r2SCAN run on tetragonal BaLa2PtO5 [P4/mbm] finished: 1D u_rms(Ba) at 0 K = 0.041 angstrom, 1D u_rms(La) at 0 K = 0.032 angstrom, 1D u_rms(Pt) at 0 K = 0.028 angstrom, 1D u_rms(O) at 0 K = 0.063 angstrom
r2SCAN run on CaCu6O8 [Fm-3m] finished: dNN(Cu–O) = 1.90 angstrom, dNN(Ca–O) = 2.31 angstrom